Calculated properties

Within r2SCAN, an O vacancy with added F near the interface of amorphous Al2O3 on amorphous InGaZnO4 (1.5 Å into the amorphous InGaZnO4 from interface 1) (remark: one site in one model; a nearby site is lower; a lower state of another sort isn't counted; a lower structure may be missing; not checked against measurements) is found to have an Eb (positive if bound) vs. interstitial F 6.3 Å into amorphous InGaZnO₄, EF at the valence band maximum of amorphous InGaZnO₄ of 1.92 eV.